Simulation summary

Formula  System  Functional  Remark  Result
baddeleyite-type HfO₂  F interstitial defect adjacent to a F interstitial defect, charge -2, atom: F with 3 Hf at 2.14 to 2.47 Å and 6 O at 2.25 to 2.60 Å, part of the defect  PBEsol ΔSCF on r2SCAN geometries  such values missed their lab check, which had only other elements  F 1s core-level binding energy shift relative to substitutional F on the O site in charge state +1 -2.16 eV
α-cristobalite SiO₂(101) surface with 4.9 single silanol groups per nm²  F atom (in F3Ge; bonded to Ge; one of 3 alike) of reacted GeF4 (split into F3GeHO (with OH from the slab, with no bond to the surface) and F (on Si)), coverage 0.61 per nm²  PBEsol ΔSCF on r2SCAN+rVV10 geometries  not checked against measurements; other products may be lower  F 1s binding energy shift relative to F bonded to Ge in gas-phase GeF₄ -1.65 eV